Simulation summary

CH3* ⟶ CH2* + H* at the Si-terminated (011) facet of PtSi (lattice constants b < a < c); r2SCAN+rVV10//rev-vdW-DF2 (remark: not checked against measurements); surface reaction energy ΔE, each adsorbate in its own cell 0.83 eV
RhI3 adsorbed on Rh(111); rev-vdW-DF2 (remark: this method missed its lab check on binding energies); free energy of adsorption with harmonic vibrational contributions at 200 °C and 10 Pa -5.16 eV; free energy of adsorption with harmonic vibrational contributions at 300 °C and 10 Pa -4.87 eV; free energy of adsorption with harmonic vibrational contributions at 400 °C and 10 Pa -4.59 eV
polar orthorhombic (Pca21) Hf0.5Zr0.5O2, (101) film at +2% biaxial strain, one quasi-random Hf16Zr16O64 cell, single domain, axis 1 the long one and 3 along the polarization as counted from fluorite; r2SCAN (remark: not checked against measurements); piezoelectric strain coefficient d33,f of a clamped thin film, normal to the film plane -2.97 pm/V
reaction Ru(C2H5)Cp(CO)2(g) + 6 H2(g) + NH3(g) → Ru(s) + HCN(g) + 2 CO(g) + 6 CH4(g); optB88-vdW//rev-vdW-DF2 (remark: this method missed its lab check, putting depositions too far uphill); reaction energy without zero-point or thermal corrections -2.59 eV; reaction Gibbs energy at 200 °C with all gaseous species at partial pressures of 1 bar -3.14 eV; reaction Gibbs energy at 300 °C with all gaseous species at partial pressures of 1 bar -3.38 eV; reaction Gibbs energy at 400 °C with all gaseous species at partial pressures of 1 bar -3.60 eV